Calculated properties

We ran DFT (PBEsol) on tin at the silver position (site 1 of 2) in Ag3PSe4 (No. 31) (8.33% Sn-doped) and found that its calculated largest gap near EF is 0.227 eV and its calculated energy separation between the highest filled and lowest empty states is 0.000 eV.
We ran HSE06 hybrid DFT on Sn3As2Se6 (No. 147) and found that its calculated largest gap near EF is 0.344 eV and its calculated energy separation between the highest filled and lowest empty states is 0.344 eV.
We ran GW (G0W0 from r2SCAN) on lead at the selenium position (site 2 of 2) in SeO2 (No. 26) (25% Pb-doped) and found that its calculated largest gap near EF is 1.824 eV and its calculated energy separation between the highest filled and lowest empty states is 1.824 eV.
When P substituting for S in Cs2CdS2 (Ibam) (1 in 12) is calculated with HISS, the calculated largest gap near EF is 1.992 eV, the calculated energy separation between the highest filled and lowest empty states is 1.992 eV, the net spin magnetisation per cell is 1 μB and the maximum atom-resolved spin moment is 0.561 μB.